{"formula": "WOF4/N2H4 thermal ALD process for W on W(110)", "case": "doses: 10 Pa for 2 s then 100 Pa for 10 s, with 5 s purges", "xc": "a mean-field microkinetic model on optB88-vdW//rev-vdW-DF2 (worse than guessing on published processes)", "remark": "this model missed its lab check; saturation is unsure, as dense layers rebuild the surface; no growth of W; that may be false, as this functional puts deposition too far uphill", "net GPC (W, 400 °C) [atoms/nm²]": 0.011}